Computed values

We ran r2SCAN on HSE06 geometries on W on Hf's site next to a vacancy of Zr in HfZrO4 (space group Pc) (polar orthorhombic phase, Hf and Zr in alternate (001) planes, charge -3, spin 1/2, about C1 symmetry, nucleus: W with 7 O at 1.77 to 2.50 Å, part of the defect and with the most spin) and found that its net spin on the atom (in its Voronoi cell) is 0.743 electrons.